Simulation summary

AM05 run on beta-Si3N4, Nb_Si defect, 16.7% Nb substitution (remark: doubtful: differences from other cells or methods may come from unequal k-meshes, smearings or other settings) finished: maximum spin magnetic moment on a single atom = 0.185 Bohr magnetons
HSE run on NaBa2RuO6 (sodium barium ruthenium oxide) in Fm-3m, (110) face, 11.6 Å thick film finished: maximum spin magnetic moment on a single atom = 0.584 Bohr magnetons
GGA-PBEsol run on Cs2MnF5 (cesium manganese fluoride) in P4/mmm (remark: not the ground state) finished: maximum spin magnetic moment on a single atom = 3.642 Bohr magnetons
HSE run on beta-BiFeO3 in Pnma, (100) face, 8.3 Å thick film (remark: not the ground state; doubtful: the result may have an error that comes from the set-up or the analysis) finished: maximum spin magnetic moment on a single atom = 4.170 Bohr magnetons
HISS run on Fe2HfF8 in I-42m finished: maximum spin magnetic moment on a single atom = 3.617 Bohr magnetons
r2SCAN+rVV10 run on TiMnO4 (titanium manganese oxide) in P21/c finished: maximum spin magnetic moment on a single atom = 2.545 Bohr magnetons
HISS run on YbFe2Ge2 (ytterbium iron germanide) in I4/mmm, (100) face, 5.8 Å thick film (remark: doubtful: the result may owe much to the strain of another method's geometry) finished: maximum spin magnetic moment on a single atom = 2.775 Bohr magnetons
LDA run on CsRbMgCrH6 in P3m1 finished: maximum spin magnetic moment on a single atom = 1.764 Bohr magnetons